Computed values

## Cs<sub>2</sub>TeCl<sub>4</sub>IBr in I4mm, #107
DFT (LDA) results
remark: doubtful: it includes the strain energy of another functional's geometry
E<sub>mix</sub> (ref. Cs<sub>2</sub>TeCl<sub>4</sub>Br<sub>2</sub> and Cs<sub>2</sub>TeCl<sub>4</sub>I<sub>2</sub>, both I4/mmm): 4.413 meV/atom